Simulation summary

compound & symmetry & system & functional & remark & result \\
\hline
ZrTiC2 & R-3m & (11-20) surface, 4.8 Å film & HSE06 & - & computed VBM–CBM gap 0.00 eV \\
Ta2 W3 (10-11) & #166 & film thickness 15.0 Å & vdW-DF-cx & - & work function φ 3.21 eV \\
Au1 Ca5 Zn4 (110) & #123 & film thickness 10.2 Å & r2SCAN & - & density of states within about 0.2 eV of the Fermi energy 0.799 states/eV per atom \\
Co8Al & I4/mmm & (001) surface, 3.5 Å film & HSE06 & doubtful: it includes the strain energy of another functional's geometry & surface formation energy 1.77 J/m² \\
B1 Mg3 N3 & #194 & hafnium on the magnesium site ($\mathrm{Hf_{Mg}}$) (3-fold site), 1 out of 18 & HSE06 & doubtful: the moment doesn't fit the electron count, so bands are partly filled on this k-mesh & computed largest energy gap near the Fermi level 1.306 eV; computed electronic gap between occupied and empty levels 0.000 eV; net spin magnetisation per cell 1 Bohr magnetons; largest atomic spin magnetic moment 0.184 Bohr magnetons \\
Mg1 Ni3 & #115 & - & HISS & - & density of states within about 0.4 eV of the Fermi energy 0.528 states/eV per atom \\
Al1 B1 P2 (100) & #31 & film thickness 5.2 Å & SCAN+rVV10 & doubtful: it includes the strain energy of another functional's geometry & surface formation energy 1.04 J/m² \\
Mg1 O4 S1 (100) & #82 & film thickness 13.1 Å & r2SCAN & - & ionisation energy 8.60 eV \\
Pb5SnS4Se2 & Pm & neutral Se vacancy (next to 6 Pb), 24-atom cell & r2SCAN & - & average outward breathing displacement of the defect's nearest neighbours -0.121 Å \\
Br6 Ge2 Pb1 & #166 & neutral germanium vacancy ($\mathrm{V_{Ge}}$), vs. pure elements, 36 atoms/cell & HSE06 & doubtful: it includes the strain energy of another functional's geometry & formation energy E$_f$ 2.41 eV \\
Ti4InGeC2 & P-6m2 & (11-20) surface, 6.2 Å film & N12 & doubtful: it includes the strain energy of another functional's geometry & surface formation energy 2.42 J/m² \\
As1 Fr1 Sn1 (10-10) & #186 & film thickness 11.0 Å & BEEF-vdW & doubtful: it includes the strain energy of another functional's geometry & surface formation energy 0.39 J/m² \\